| Crystal | Space group | Case | Method | Remark | Result |
|---|---|---|---|---|---|
| interstitial O in amorphous In-Ga-Zn oxide (In:Ga:Zn = 5:1:6) | - | at a site where it rests at charge 0 as a peroxide ion, with O bonded to Zn at 2.04 Å, In at 2.22 Å, and O bonded to In at 2.36 Å, In at 2.44 Å, In at 2.47 Å | HSE06 (relaxed in HSE06) | a learned potential made the glass; not checked against measurements, and a related check on crystals missed; the RPA puts such levels lower in energy; one site in one model; includes a lasting rearrangement of the glass | Ec − ε(0/2−) 0.80 eV |
| the gas-phase reaction TiH4 + NH3 → TiH3(NH2) + H2 | - | - | ωB97M-V//PBE0-D3(BJ) | not checked against measurements | reaction enthalpy ΔHr at T = 298 K -126.6 kJ/mol; reaction Gibbs free energy at 298 K and 1 bar -129 kJ/mol; reaction Gibbs free energy at 500 K and 1 bar -130 kJ/mol; reaction Gibbs free energy at 700 K and 1 bar -133 kJ/mol |
| H-precovered 4H-SiC(000-1) surface with bilayer steps, bare only where the reaction needs open sites | - | reaction SiH4(g) → SiH3* + H* (dissociative adsorption; SiH3 goes to the C atom and H to the Si atom) at an atom of a step's edge and a top atom bonded to it (bare Si and bare C), A = 2.62 nm² per surface cell | r2SCAN+rVV10 | - | transition-state Bader charge of the reacting C atom -2.79 e; transition-state Bader charge of the reacting H atom -0.77 e |
| SiO(OH)⁻ formation by electron attachment to gas-phase SiOCl(OH) with loss of a neutral chlorine atom | - | - | ωB97M-V//ωB97X-D3(BJ) | not checked against measurements | thermodynamic threshold (T = 0 K) 1.91 eV |
| hydroxylated monoclinic HfO2(001), with 7.6 bridging OH per nm² | - | N atom (in C6H18HfN3; bonded to 2 C and Hf, and to Hf of the surface) of the adsorbed product of the step O-H* + Hf(NMe2)4 → O-Hf(NMe2)3* + HNMe2, coverage 0.95 per nm² | r2SCAN+rVV10 | the product may have lower forms | d_min(N–C) 1.47 Å; d_max(N–C) 1.48 Å; bond length d(N-Hf) 2.18 Å; adsorbate–substrate bond distance d(N–Hf) 2.44 Å; height above the topmost non-hydrogen atom of the adsorbate-free surface 1.3 Å |
| amorphous silicon oxycarbide with 9% C and no H (modelled as Si42C10O64) | - | reaction Si-C + H2O → Si-OH + H-C of one molecule with one Si-C bond, at one 1.89 Å bond picked as typical, with the attacked Si bonded to 2 O and 2 C, and the leaving C to 4 Si at angles of 84°, 103° and 112° to the bond | r2SCAN on r2SCAN+rVV10 geometries | the same calculation in r2SCAN+rVV10 missed its lab check on reaction energies; the glass is a bond-switching model | E(product) − E(empty glass) − E(free molecule) -0.06 eV |
| quartz (SiO2) | P3221, #154 | nitrogen atom occupying an oxygen lattice site (N_{O}), charge 0, spin 1/2, about C1 symmetry, nucleus: O with 2 Si at 1.61 Å, 2.66 Å from the atom with the most spin | DD-PBE0 on HSE06 geometries | - | isotropic hyperfine interaction with the oxygen-17 nucleus -12.4 MHz; ¹⁷O dipolar hyperfine coupling T (A∥ = a_iso + 2T) -3.99 MHz; ¹⁷O quadrupolar coupling constant CQ -5.33 MHz; spin density integrated over the atom's Voronoi cell 0.021 electrons |
| amorphous form of InGaZnO4 | - | metal with a share of the trapped electrons at an O vacancy (charge 0) | LAK on r2SCAN geometries | such values missed their lab check; a learned potential made the glass; some sites may ionize in a larger cell; some sites include a lasting rearrangement of the glass | size of the quadrupole coupling C_Q of ⁶⁷Zn (mean over the 3 sites where it's bonded to 4 O) 12.5 MHz; gallium-71 quadrupolar coupling magnitude C_Q averaged across 38 sites where the atom is gallium 19.4 MHz; lowest gallium-71 quadrupolar coupling magnitude C_Q across 38 sites where the atom is gallium 7.6 MHz; ⁷¹Ga QCC magnitude (C_Q), max. of 38 sites where the metal is Ga 32.5 MHz; site-to-site variation (1σ) in the magnitude of the ⁷¹Ga nuclear quadrupole coupling constant C_Q among 38 gallium sites 6.6 MHz; size of the quadrupole coupling C_Q of ⁷¹Ga (mean over the 30 sites where it's bonded to 3 O) 19.1 MHz |